DFT results

Calculations on SrAg2F6 in P21/m with r2SCAN shifted to the HSE06 gap yield a threshold energy for direct absorption of 1 per micrometer of 2.97 eV, a computed energy difference ΔE (absorption onset minus band gap) of 0.09 eV, a threshold energy for direct absorption of 10 per micrometer of 2.97 eV, an absorption coefficient at 589 nm from direct transitions of 0.00 per μm and an ideal solar cell efficiency for a 0.5 μm thick absorber with direct absorption only of 4.8 %. With r2SCAN+rVV10 shifted to the HSE06 gap, we obtain for C$_{16}$H$_{40}$As$_{2}$N$_{2}$Se$_{6}$ in P$\bar{1}$ a threshold energy for direct absorption of 1 per micrometer of 3.08 eV, a computed energy difference ΔE (absorption onset minus band gap) of 0.07 eV, a threshold energy for direct absorption of 10 per micrometer of 3.16 eV, an absorption coefficient at 589 nm from direct transitions of 0.00 per μm and an ideal solar cell efficiency for a 0.5 μm thick absorber with direct absorption only of 3.8 %.